DFT results

When tetragonal LuYAl₂O₆ [P4/mmm] (P = 4.5 GPa) is calculated with DFT (PBEsol), the electron effective mass is 0.44 mₑ.